Computed values

* Co3CuMo4Nb4Ti4 in No. 215: HSE (remark: doubtful: it includes the strain energy of another functional's geometry) ΔE_mix vs. F-43m TiNbMoCo and F-43m TiNbMoCu 23.45 meV per atom
* CoCu3Mo4Nb4Ti4 in No. 215: HISS (remark: doubtful: it includes the strain energy of another functional's geometry) ΔE_mix vs. F-43m TiNbMoCo and F-43m TiNbMoCu -50.06 meV per atom